First-principles data

Within DFT-r2SCAN, Ag4GeCS6 [Cm] is found to have a calculated band gap of 0.80 eV.
V<sub>In</sub><sup>0</sup> (next to 4 P) in ordered In<sub>0.6</sub>Ga<sub>0.4</sub>P<sub>0.6</sub>As<sub>0.4</sub> [Cm] (30-atom cell, from the pure elements) was studied in PBEsol+D3 (remark: doubtful: it includes the strain energy of another functional's geometry), where its formation energy equals 4.33 eV.
Within PBE+D3(BJ), a sheet of YGaSe3 [P3m1] (1 layer) is found to have a cleavage energy of 0.45 J/m2.
NaCl-type SnSe was studied in PET-MAD-S 1.6 (machine-learned potential), where its formation energy equals -0.42 eV/atom. As measured, SnSe (Pnma) has a formation enthalpy of -92 kJ/mol (298 K).
Within DFT-r2SCAN, the (110) surface of MnFePdNi [P4mm] (5.7 Å film) (remark: doubtful: it includes the strain energy of another functional's geometry) is found to have a surface energy of 1.78 J/m2.
The (111) surface of Li3As [Pm-3m] (9.1 Å film) was studied in DFT-PBEsol, where its density of states within about 0.2 eV of the Fermi level equals 0.402 states/eV per atom.
Within BLYP, the (10-10) face of w-AlN (13.6 Å film) is found to have an ionization energy of 5.25 eV. Measurements on AlN (P63mc) find an ionisation energy of 9.5 eV (air-exposed epitaxial film, unchanged after sputter and anneal, synchrotron ARUPS).
Within r2SCAN+rVV10, the (100) surface of SiSn [Ama2] (4.2 Å film, hydrogen-capped) is found to have an electron affinity of 3.05 eV.
W<sub>2</sub>PtCuAl<sub>8</sub> [P4/mmm] was studied in DFT-PBEsol, where its density of states within about 0.4 eV of the Fermi level equals 0.185 states/eV per atom.
Se<sub>S</sub><sup>0</sup> (site 9 of 9) in ordered HfS<sub>1.8</sub>Se<sub>0.2</sub> [P3m1] (45-atom cell, from the pure elements) was studied in MACE-MPA-0+D3(BJ) (machine-learned potential), where its formation energy equals 0.45 eV.
A neutral O vacancy in SnSiO4 [I41/amd] (36-atom cell) was studied in DFT (LDA), where its calculated widest gap near the Fermi level equals 2.235 eV and its calculated gap between filled and empty levels equals 2.235 eV.
Within optB88-vdW, Pb substituting for Sc in ScTiN2 [P4/mmm] (1 in 8) is found to have a density of states within about 0.4 eV of the Fermi level of 0.337 states/eV per atom.